rev-vdW-DF2 predicts that the TS for inward diffusion of N at Ir(111) (nitrogen coverage 1.7 nm⁻², connecting the most favorable sites at most 2.15 Å and 2.15–4.3 Å beneath the surface) has a largest displacement of a host atom of 0.37 Å and a strain energy of the host lattice of 2.42 eV.
rev-vdW-DF2 gives the transition state for diffusion of C into the stepped Mo(321) surface (1.8 carbon atoms nm⁻², on the path linking the energetically preferred surface and subsurface (to 2.15 Å depth) positions) a largest displacement of a host atom of 0.68 Å and a strain energy of the host lattice of 1.97 eV.